Computed values

formula, symmetry, theory, remark, highest Γ-point phonon frequency [cm⁻¹]
La₂LuO₆Sc, "P4/mmm, No. 123", PBE, without LO-TO splitting, 742